Calculated properties

Calculations on YRu2PtSi2 in Imma, #74 with r2SCAN yield an atomic volume of 16.0 Å³ per atom.